| Crystal | System | Theory | Zero-point energy correction [eV] |
|---|---|---|---|
| gaseous VCp(OH) | name: (cyclopentadienyl)(hydroxo)vanadium | ωB97X-D3(BJ) | 2.660 |
| gaseous SiCl3(hmds) | name: (bis(trimethylsilyl)amino)trichlorosilane | ωB97X-D3(BJ) | 6.493 |
| gaseous SeMe(NEt2) | name: (diethylamido)(methyl)selenium | ωB97X-D3(BJ) | 4.832 |